First-principles data

At the r²SCAN level, trigonal RhZnF6 [No. 163] shows a 3d orbital population per Zn atom (occupied states) of 9.9, a mean energy of the filled zinc 3d states measured from the valence band edge of -4.05 eV, a 4d orbital population per Rh atom (occupied states) of 6.6, a mean energy of the filled rhodium 4d states measured from the valence band edge of -3.21 eV, a 2p orbital population per F atom (occupied states) of 5.6 and a mean energy of the filled fluorine 2p states measured from the valence band edge of -3.83 eV.
According to r²SCAN, monoclinic NiLa3 [No. 11] has a 5d orbital population per La atom (occupied states) of 2.3, an occupied La 5d band center relative to the Fermi level of -1.29 eV, a 4f orbital population per La atom (occupied states) of 0.1, an occupied La 4f band center relative to the Fermi level of -1.14 eV, a 3d orbital population per Ni atom (occupied states) of 8.8 and an occupied Ni 3d band center relative to the Fermi level of -2.10 eV.
According to r²SCAN, orthorhombic CuY3Ge2 [No. 62] has a 4p orbital population per Ge atom (occupied states) of 3.4 and an occupied Ge 4p band center relative to the Fermi level of -2.24 eV.
At the r²SCAN level, UWB4 [Cmmm] shows a 6d orbital population per U atom (occupied states) of 2.7, an occupied U 6d band center relative to the Fermi level of -4.40 eV, a 5f orbital population per U atom (occupied states) of 2.8, an occupied U 5f band center relative to the Fermi level of -1.17 eV, a 5d orbital population per W atom (occupied states) of 4.7 and an occupied W 5d band center relative to the Fermi level of -3.61 eV.
According to r²SCAN+rVV10, orthorhombic Ni2TaSb2 [No. 62] has a 5d orbital population per Ta atom (occupied states) of 4.0, an occupied Ta 5d band center relative to the Fermi level of -3.08 eV, a 3d orbital population per Ni atom (occupied states) of 8.8, an occupied Ni 3d band center relative to the Fermi level of -2.55 eV, a 5s orbital population per Sb atom (occupied states) of 1.8 and an occupied Sb 5s band center relative to the Fermi level of -8.92 eV.
According to r²SCAN, cubic RhRuCrSi [No. 216] has a 3d orbital population per Cr atom (occupied states) of 4.9, an occupied Cr 3d band center relative to the Fermi level of -2.38 eV, a 4d orbital population per Ru atom (occupied states) of 7.5, an occupied Ru 4d band center relative to the Fermi level of -3.27 eV, a 4d orbital population per Rh atom (occupied states) of 8.3 and an occupied Rh 4d band center relative to the Fermi level of -3.79 eV.
At the r²SCAN level, orthorhombic In2Pt2PdZr3Mg [No. 38] shows a 5s orbital population per In atom (occupied states) of 1.2, an occupied In 5s band center relative to the Fermi level of -6.29 eV, a 5p orbital population per In atom (occupied states) of 2.5 and an occupied In 5p band center relative to the Fermi level of -2.88 eV.
At the r²SCAN level, tetragonal Co14FeCr [No. 123] shows a 3d orbital population per Cr atom (occupied states) of 5.1, an occupied Cr 3d band center relative to the Fermi level of -3.07 eV, a 3d orbital population per Fe atom (occupied states) of 6.7, an occupied Fe 3d band center relative to the Fermi level of -3.25 eV, a 3d orbital population per Co atom (occupied states) of 7.8 and an occupied Co 3d band center relative to the Fermi level of -2.94 eV.
At the r²SCAN level, tetragonal InPdZr6 [No. 139] shows a 4d orbital population per Zr atom (occupied states) of 3.1, an occupied Zr 4d band center relative to the Fermi level of -1.50 eV, a 4d orbital population per Pd atom (occupied states) of 9.2, an occupied Pd 4d band center relative to the Fermi level of -3.29 eV, a 5s orbital population per In atom (occupied states) of 1.2 and an occupied In 5s band center relative to the Fermi level of -6.17 eV.
At the r²SCAN level, tetragonal V5Sb4 [No. 87] shows a 3d orbital population per V atom (occupied states) of 4.0, an occupied V 3d band center relative to the Fermi level of -1.64 eV, a 5s orbital population per Sb atom (occupied states) of 1.7, an occupied Sb 5s band center relative to the Fermi level of -9.73 eV, a 5p orbital population per Sb atom (occupied states) of 3.6 and an occupied Sb 5p band center relative to the Fermi level of -3.15 eV.
According to r²SCAN, monoclinic Ga2CrV2 [No. 12] has a 4p orbital population per Ga atom (occupied states) of 2.5 and an occupied Ga 4p band center relative to the Fermi level of -3.41 eV.
At the r²SCAN level, perovskite LuGaO3 [Pnma] shows a 4p orbital population per Ga atom (occupied states) of 0.7, a mean energy of the filled gallium 4p states measured from the valence band edge of -3.38 eV, a 2p orbital population per O atom (occupied states) of 4.9 and a mean energy of the filled oxygen 2p states measured from the valence band edge of -1.83 eV.
According to r²SCAN, monoclinic PdRhLa3 [No. 14] has a 4d orbital population per Pd atom (occupied states) of 9.2 and an occupied Pd 4d band center relative to the Fermi level of -3.57 eV.
At the r²SCAN level, trigonal RhNa2KH6 [No. 164] shows a 3p orbital population per K atom (occupied states) of 6.0, a mean energy of the filled potassium 3p states measured from the valence band edge of -13.12 eV, a 4d orbital population per Rh atom (occupied states) of 8.4, a mean energy of the filled rhodium 4d states measured from the valence band edge of -0.89 eV, a 1s orbital population per H atom (occupied states) of 1.3 and a mean energy of the filled hydrogen 1s states measured from the valence band edge of -1.79 eV.
According to r²SCAN, rhombohedral Zr2CO [No. 166] has a 4d orbital population per Zr atom (occupied states) of 2.7, an occupied Zr 4d band center relative to the Fermi level of -3.95 eV, a 2p orbital population per C atom (occupied states) of 3.3, an occupied C 2p band center relative to the Fermi level of -3.90 eV, a 2p orbital population per O atom (occupied states) of 5.0 and an occupied O 2p band center relative to the Fermi level of -6.67 eV.
At the r²SCAN level, Sr2LaZn9 [R-3m] shows a 5d orbital population per La atom (occupied states) of 3.0, an occupied La 5d band center relative to the Fermi level of -2.06 eV, a 4f orbital population per La atom (occupied states) of 0.2, an occupied La 4f band center relative to the Fermi level of -1.20 eV, a 3d orbital population per Zn atom (occupied states) of 10 and an occupied Zn 3d band center relative to the Fermi level of -7.38 eV.